Simulation summary

Crystal & Space group & Case & lab value & Functional & Result \\
\hline
COTe & R3m & at 0.5 GPa & - & rVV10 & lowest ω$_{opt}$(Γ) (< 0 if imaginary) 90.10 cm^-1 \\
TiCuNiGa & F$\bar{4}$3m & - & - & PET-OMat-S (machine-learned potential) & lowest ω$_{opt}$(Γ) (< 0 if imaginary) 137.0 cm^-1 \\
Hf$_3$Zr$_3$PtCu & R3 & - & - & hybrid DFT (HSE06) & lowest ω$_{opt}$(Γ) (< 0 if imaginary) 74.39 cm^-1 \\
Ba2OPo & P4/nmm & - & - & DFT (PBEsol) & lowest ω$_{opt}$(Γ) (< 0 if imaginary) 32.91 cm^-1; direction-averaged optical dielectric constant 6.146; n$_∞$ (orientational average) 2.479 \\
Pb$_2$NiO$_3$F & P4/nmm & - & - & PET-OMat-S (machine-learned potential) & lowest ω$_{opt}$(Γ) (< 0 if imaginary) -97.22 cm^-1 \\
L12 TiAl$_3$ & - & - & - & DFT (PBEsol) & lowest ω$_{opt}$(Γ) (< 0 if imaginary) 262.7 cm^-1 \\
Hf$_5$Mo$_2$ & I4/mmm & - & - & SevenNet-l3i5 (machine-learned potential) & lowest ω$_{opt}$(Γ) (< 0 if imaginary) 38.68 cm^-1 \\
CuCoNiSn$_2$ & P3m1 & - & - & MACE-MPA-0 (machine-learned potential) & lowest ω$_{opt}$(Γ) (< 0 if imaginary) 83.04 cm^-1 \\
ZrRhAl$_5$ & P4/mmm & - & - & SevenNet-l3i5 (machine-learned potential) & lowest ω$_{opt}$(Γ) (< 0 if imaginary) 98.26 cm^-1 \\
CaC$_2$ & I4/mmm & at 4 GPa & CaC2 (I4/mmm) at ambient pressure: refractive index 1.75 & DFT (PBEsol) & lowest ω$_{opt}$(Γ) (< 0 if imaginary) 269.4 cm^-1; direction-averaged optical dielectric constant 4.412; n$_∞$ (orientational average) 2.100 \\
Hf$_2$Co$_3$NiSi$_4$ & C222 & - & - & SevenNet-l3i5 (machine-learned potential) & lowest ω$_{opt}$(Γ) (< 0 if imaginary) 62.21 cm^-1 \\
Rb2PtF5 & P4/mmm & - & - & PET-MAD-S 1.6 (machine-learned potential) & lowest ω$_{opt}$(Γ) (< 0 if imaginary) 54.20 cm^-1 \\
Au5NiP & P4/mmm & - & - & DFT (PBEsol) & lowest ω$_{opt}$(Γ) (< 0 if imaginary) 51.01 cm^-1 \\
HgZnSSe & R3m & (0001) in-plane biaxial strain of +3% & - & DFT (PBEsol) & lowest ω$_{opt}$(Γ) (< 0 if imaginary) 34.38 cm^-1 \\
IrAg$_6$ & I4/mmm & - & - & DFT (PBEsol) & lowest ω$_{opt}$(Γ) (< 0 if imaginary) 43.91 cm^-1 \\
La$_{12}$Pb$_3$Al & P4/mmm & - & - & PET-MAD-S 1.6 (machine-learned potential) & lowest ω$_{opt}$(Γ) (< 0 if imaginary) -34.06 cm^-1 \\